r2SCAN+rVV10 on rescaled r2SCAN geometries gives P trapped at a vacancy of Ti in TiAl3 (space group I4/mmm) (remark: not checked against measurements) a log10 of the vacancy concentration per host atom required to trap 50% of the P at 100 °C of -32.2, a log10 of the vacancy concentration per host atom required to trap 50% of the P at 400 °C of -18.5 and a log10 of the vacancy concentration per host atom required to trap 50% of the P at 800 °C of -12.1.
HSE06 on r2SCAN geometries predicts that a Ga atom (bonded to 4 O; 3.29 Å from the defect) at an O vacancy with one H 2.2 Å away (charge -1; as H on metal; the missing O was bonded to 1 Ga and 3 Zn; the metals nearest to the vacant site are Ga at 1.5 Å, Zn at 1.7 Å, Zn at 1.8 Å, Zn at 2.0 Å and Ga at 3.3 Å) in amorphous Ga-Zn mixed oxide with a molar Ga-to-Zn ratio of 1:1 (remark: such values missed their lab check; a learned potential made the glass; metals trap two of the electrons) has a ⁷¹Ga quadrupole coupling C_Q (eQV_zz/h) of -26.1 MHz.
HSE06 gives the complex formed by O substituting for As and Si substituting for Ga in zinc-blende GaAs (charge -1, spin 1/2, about Cs symmetry, nucleus: As with 4 Ga at 2.43 to 2.53 Å, 2.53 Å from the atom with the most spin, mean of 2 alike) (remark: this charge is never the stable one; the isotropic part lacks core polarization; in a test radical the isotropic part was over 25% off the all-electron value) a smallest-magnitude principal value of the ⁷⁵As hyperfine tensor of 101 MHz, a principal HFCC A(⁷⁵As), intermediate in magnitude of 103 MHz and a principal HFCC A(⁷⁵As), greatest in magnitude of 133 MHz.
ωB97M-V/SMD//B3LYP-D4 gives the aqueous cleavage of the Si-N bond of Si(OPO(OH)2)(OH)2-NHSiH3 (a cluster model of nitride in phosphoric acid) by H2F3⁻ (3 extra explicit H2O, [etchant] = 1 M, associative pathway) (remark: this method missed its lab check; the change with temperature is unreliable; ωB97M-V's Si-N barriers are far below those from measured etch rates) a ΔG‡(80 °C, largest rise from reactants or any earlier minimum) of 18.0 kJ mol⁻¹ and a log10 of the reaction rate per bond in 1/s from the Eyring equation at 80 °C with 1 M etchant of 10.2.
r2SCAN+rVV10 gives a surface Ge atom (bonded to 2 Ge, and to 2 O of the adsorbate; 1.6 Å below the adsorbate-free surface's top heavy atom) beside reacted RuO4 (turned into HO4Ru (with H from the slab, on Ge)) on OH/H-terminated Ge(100)-(2×1) (one of each per dimer, all OH on the same side of the dimer row) (surface concentration Γ = 0.78 nm⁻²) (remark: other products may be lower) a bond distance R(Ge–Ge) of 2.45 Å, a minimum Ge–O bond distance to the adsorbed species of 1.77 Å and a longest Ge–O bond length to the adsorbate of 1.87 Å.
optB88-vdW//rev-vdW-DF2 predicts that the surface reaction AlI3* → AlI2* + I* on NiAl (110), Al/Ni-terminated, carrying 3.7 Cp per nm² beforehand (A = 1.64 nm²) (remark: the same calculation in rev-vdW-DF2 missed its lab check on clean surfaces' barriers; an adsorbed state may be short-lived; it may split as it lands; the barrier may be too high, as the path starts above the reactants' lowest state; the saddle has no imaginary mode on a rigid slab) has an E_a from the adsorbed reactant of 1.61 eV.
r2SCAN predicts that an O atom (bonded to 2 In and 1 Zn; 2.73 Å from the defect) at interstitial H (charge -1; as H on metal; nearest metals In at 1.9 Å, In at 2.5 Å, In at 2.5 Å, Zn at 2.5 Å and Ga at 2.7 Å) in amorphous mixed oxide of indium, gallium and zinc in the atomic proportions 2:1:3 (remark: not checked against measurements; a learned potential made the glass; usually not the lowest form at this charge; without the cell's charged background, about 0.2 eV higher per unit of positive charge; with the core hole its sign may differ) has an initial-state chemical shift of the O 1s binding energy from its mean in the defect-free film of -0.78 eV and an O 1s binding energy shift in the initial-state approximation, relative to the same atom without the defect of -0.39 eV.
r2SCAN predicts that Mn interstitial migration in V2AlC (space group P6_3/mmc) (remark: not checked against measurements) has an E_m in the (001) plane of 0.20 eV, an upper bound on the 3D migration barrier of 4.48 eV and a solution energy at the highest saddle point, relative to bulk Mn of 3.70 eV.
r2SCAN+rVV10 predicts that a surface Pt atom (bonded to 9 Pt, and to C of the adsorbate; 0.2 Å above the adsorbate-free surface's top heavy atom) beside reacted SiMe3(NHSiMe3) (split into C5H16NSi2 (on Pt) and CH3 (on Pt)) on bare Pt(111) (coverage 0.94 per nm²) (remark: other products may be lower) has a min. Pt-Pt bond distance of 2.73 Å, a longest Pt–Pt bond length of 2.92 Å and a Pt–C bond length to the adsorbate of 2.07 Å.
r2SCAN gives an O atom (bonded to 4 Zn; 3.96 Å from the defect) at an O vacancy (charge 0; the missing O was bonded to 2 Ga and 1 Zn; nearest metals Ga at 1.3 Å, Ga at 1.5 Å, Zn at 2.6 Å, Zn at 3.1 Å and Zn at 3.1 Å) in amorphous Ga-Zn oxide (Ga:Zn = 1:5) (remark: not checked against measurements; a learned potential made the glass; with the core hole its sign may differ) an initial-state chemical shift of the O 1s binding energy from its mean in the defect-free film of 0.18 eV and an O 1s binding energy shift in the initial-state approximation, relative to the same atom without the defect of 0.19 eV.
r2SCAN predicts that Co at the coincidence interface of Ir(111) with N-terminated wurtzite AlN(000-1) (substituting on the most open Ir site, one solute atom per 0.77 nm², matched at 4:3 surface cells, rotated by 30°, AlN strained by 1% and 1%) (remark: not checked against measurements; an idealized interface, with no sites tried inside the AlN) has an E_seg relative to a substitutional site in bulk Ir (negative if bound) of -0.16 eV.
LDA predicts that wz-GaN:Mg,Si with 8.33% Mg and 8.33% Si as percentages of all cation sites ((0001) film, in-plane biaxial strain +2%, a single quasi-random Ga40Mg4Si4N48 configuration) (remark: the same calculation in HSE06 missed its lab check) has a theoretical bandgap energy (counting any defect levels) of 1.88 eV.
binary-encounter-Bethe (BEB) theory on G0W0 levels//ωB97X-D3(BJ) predicts that gaseous SiMe3(iPr) (name: isopropyltrimethylsilane) (remark: not checked against measurements) has a total ionisation cross section σ_ion for 10 eV electrons of 0.0133 Å², a total ionisation cross section σ_ion for 12 eV electrons of 0.579 Å², a total ionisation cross section σ_ion for 15 eV electrons of 2.77 Å², a total ionisation cross section σ_ion for 20 eV electrons of 8.17 Å², a total ionisation cross section σ_ion for 30 eV electrons of 15.7 Å² and a total ionisation cross section σ_ion for 50 eV electrons of 21.4 Å².
DD-PBE0 on HSE06 geometries gives Sr on Hf's site in HfO2 (space group Pca21) (charge -1, spin 1/2, about C1 symmetry, nucleus: Hf with 7 O at 2.04 to 2.25 Å, 3.11 Å from the atom with the most spin) (remark: this charge is never the stable one; the electron may be partly the host's own) a spin-up minus spin-down electron count in the atom's Voronoi cell of -0.004 electrons.
r2SCAN predicts that (111) cleavage through a layer of substitutional Sb on Si sites in CoSi2 (space group Fm-3m) (CaF2-type structure, Sb areal density 2.05 nm⁻² or 1 per 4 in-plane primitive cells, neutral supercell, cut between layers spaced 1.53 Å, Si outermost on both faces) (remark: not checked against measurements) has a change in unrelaxed cleavage energy per Sb atom with respect to the pristine crystal of -1.69 eV, a theoretical cohesive strength for rigid-block separation of 26.2 GPa and a relative change in peak traction with respect to the pure crystal of -14.7 %.
r2SCAN gives N at the Σ19 (116)[1-10] symmetric tilt grain boundary in bcc W (1.62 solute atoms per nm²) (remark: this method missed its lab check) a segregation energy at the most stable site, relative to the most stable site in bulk W (negative = bound) of -2.78 eV.